* beta-silicon nitride, missing Si atom, charge 0, spin 1, about Cs symmetry, nucleus: N with 3 Si at 1.74 Å, 2.79 Å from the atom with the most spin, mean of 2 alike: PBEsol on HSE06 geometries isotropic ¹⁴N hyperfine coupling a 1.23 MHz, axial ¹⁴N hyperfine coupling b (A∥ = a + 2b) 1.06 MHz, quadrupole coupling eQVzz/h of ¹⁴N -1.99 MHz, net spin on the atom (in its Voronoi cell) 0.039 electrons